With PBE0-D3(BJ) on r2SCAN+rVV10 geometries, we obtain for one Ar atom in amorphous MgSiO3 (at one cell's lowest site, centred 2.3 Å from the nearest atom of the undisturbed glass, closest contact Ar to O 2.86 Å) (remark: not checked against measurements; a learned potential made the glass; bonds of the glass change) a solution energy (from the free gas, negative if bound) of 0.22 eV.

With PBEsol on r2SCAN geometries, we obtain for Co on Au's site in AuAl2 [Fm-3m] (remark: not checked against measurements) a solution energy (against bulk Co and bulk Au) of 0.27 eV.

Calculations on an additional tungsten atom in the amorphous SiO2 matrix (charge 0, mean over cells' lowest sites) with DD-PBE0 on r2SCAN geometries (remark: not checked against measurements; a learned potential made the glass; this method may prefer other sites) yield a solution energy (against a free W atom) of -1.24 eV.

With optB86b-vdW on r2SCAN geometries, we obtain for Pd substituting for C in hexagonal WC [P-6m2] (rich limits set by the pure elements or spontaneous vacancies, ignoring other compounds) (remark: not checked against measurements) a solution energy (W-rich, Pd from bulk Pd) of 7.33 eV and a solution energy (C-rich, Pd from bulk Pd) of 7.82 eV.

With RPBE on rescaled r2SCAN geometries, we obtain for P bound to the Si vacancy in cubic CoSi2 [Fm-3m] (P next to 4 Co and 6 Si, including the vacancy's formation, P taken from P2 gas, removed Si referred to the pure element) (remark: not checked against measurements) a solution energy (without zero-point energy) of -0.55 eV and a solution energy (with zero-point energy from r2SCAN) of -0.52 eV.

With optB86b-vdW on r2SCAN geometries, we obtain for W on Zr's site in ZrSi2 [Cmcm] (remark: not checked against measurements) a solution energy (against bulk W and bulk Zr) of 2.80 eV.

With DFT-r2SCAN, we obtain for Ru substituting for Si in orthorhombic Ni2Si [Pnma] (remark: not checked against measurements) a solution energy (against bulk Ru and bulk Si) of 3.01 eV.

With PBEsol on rescaled r2SCAN geometries, we obtain for Cl bound to the B vacancy in hexagonal HfB2 [P6/mmm] (Cl next to 1 B, including the vacancy's formation, Cl taken from Cl2 gas, removed B referred to the pure element) (remark: not checked against measurements) a solution energy (without zero-point energy) of 8.59 eV and a solution energy (with zero-point energy from r2SCAN) of 8.64 eV.

With DFT-r2SCAN, we obtain for interstitial Be in IrSi [Pnma] (remark: not checked against measurements) a solution energy (against bulk Be) of -0.10 eV.

With DD-PBE0 on r2SCAN geometries, we obtain for an additional lanthanum atom in the amorphous La2Si2O7 matrix (charge +1, Fermi level at mid-gap, mean over cells' lowest sites) (remark: not checked against measurements; a learned potential made the glass) a solution energy (against a free La atom) of -6.19 eV.

With DFT-r2SCAN, we obtain for Mo on Si's site in NbSi2 [P6222] (rich limits set by the pure elements or spontaneous vacancies, ignoring other compounds) (remark: not checked against measurements) a solution energy (Nb-rich, Mo from bulk Mo) of 1.69 eV and a solution energy (Si-rich, Mo from bulk Mo) of 2.49 eV.

With PBEsol on r2SCAN geometries, we obtain for an additional nickel atom in the amorphous As2Se3 matrix (charge -1, Fermi level at mid-gap, mean over cells' lowest sites) (remark: not checked against measurements; a learned potential made the glass; the guest binds to a flaw of the glass in some cells) a solution energy (against bulk Ni) of -0.03 eV and a solution energy (against a free Ni atom) of -5.49 eV.

With PBEsol on r2SCAN geometries, we obtain for Mn substituting for Ta in hexagonal TaN [P-6m2] (rich limits set by the pure elements or spontaneous vacancies, ignoring other compounds) (remark: not checked against measurements) a solution energy (Ta-rich, Mn from bulk Mn) of 2.29 eV and a solution energy (N-rich, Mn from bulk Mn) of -0.37 eV.

Calculations on an extra Sn atom in amorphous HfO2 (charge +2, Fermi level at mid-gap, mean over cells' lowest sites) with HSE06 on r2SCAN geometries (remark: not checked against measurements; a learned potential made the glass; the glass settled further in some cells) yield a solution energy (against a free Sn atom) of -2.46 eV.

Calculations on an extra Ta atom in amorphous TiSi (relaxed from the largest voids, mean over sites) with PBEsol on r2SCAN geometries (remark: not checked against measurements; a learned potential made the glass) yield a solution energy (against bulk Ta) of -0.02 eV.

With PBEsol on rescaled r2SCAN geometries, we obtain for B bound to the Al vacancy in hexagonal Ta2AlC [P6_3/mmc] (B next to 4 Al and 6 Ta, including the vacancy's formation, B taken from B2H6 with release of H2, removed Al referred to the pure element) (remark: not checked against measurements) a solution energy (without zero-point energy) of 2.60 eV and a solution energy (with zero-point energy from r2SCAN) of 2.22 eV.